Computed values

BiCuCoSn in P3m1 was studied in vdW-DF-C09, where its calculated VBM–CBM gap equals 0.00 eV.